Computed values

Boltzmann equation in PET-MAD, on a structure that the potential relaxed and DFT didn't run on tetragonal LaCuOS in #129, temperature: 300 finished: orientationally averaged κph at room temperature from the BTE with MLIP force constants = 3.51 W/m-K, highest principal lattice thermal conductivity at room temperature from the Peierls–Boltzmann equation with a machine-learned force field = 4.71 W/m-K, smallest principal value of the MLIP-based BTE lattice thermal conductivity tensor at room temperature = 1.11 W/m-K, lattice thermal conductivity anisotropy ratio κ_max/κ_min at room temperature (BTE, machine-learned potential) = 4.25, direction-averaged LTC in the isotopically pure limit at room temperature (MLP-based phonon BTE) = 3.52 W/m-K, average phonon broadening relative to mode frequency at room temperature from the BTE with a machine-learning force field = 7.55 %
r2SCAN+rVV10 run on monoclinic Pd₅Te in #12 finished: calculated energy gap = 0.00 eV [experiment: Pd5Te (phase not stated): band gap = 0 eV (a metal, no gap)]
isotropic Eliashberg theory in r2SCAN run on Sc3GaN2 in P63/mmc finished: isotropic Eliashberg Tc (r2SCAN, SOC-corrected where applicable) = 5.4 K
TASK run on orthorhombic In₃PS₃ in #31 finished: calculated Eg^dir − Eg (TASK) = 0.00 eV